DFT results

Crystal & Symmetry & System & Theory & Remark & Result \\
\hline
Al7P5Sb2 & R3m & - & HSE06 & - & calculated band gap 0.77 eV \\
orthorhombic Ru7Rh & #42 & - & TPSS & - & density of states within about 0.2 eV of the Fermi level 0.820 states/eV per atom \\
L12 TaRh3 & - & +2.4% uniaxial strain along [001] & r2SCAN & - & density 13.96 g/cm³; mean distance to the nearest neighbour 2.713 Å; shortest distance from Rh to its first shell of neighbours 2.713 Å; longest distance from Rh to its first shell of neighbours 2.756 Å; mean transverse strain -0.696 % \\
monoclinic BeCd3Te3S & #8 & - & r2SCAN & - & hole mass (harmonic mean over directions) 0.279 m_e \\
rhombohedral Cu2In & #160 & on the lattice of Ag2In & PBEsol & - & resistivity times mean free path, ρλ (along c) 9.847 10⁻¹⁶ Ω m² \\
Hf2Zr2S3Se5 & P3m1 & +1.5% biaxial strain in the (0001) plane & r²SCAN+D3(BJ) & without LO-TO splitting & highest zone-center phonon 315 cm-1 \\
rhombohedral ordered Ga0.5Al0.5BN2 & #160 & +1% biaxial strain in the (0001) plane, other dimensions held & DSH & - & calculated smallest direct gap 5.672 eV \\
orthorhombic Mg5OSe4 & #71 & - & r2SCAN & without LO-TO splitting & highest zone-center phonon 385 cm-1 \\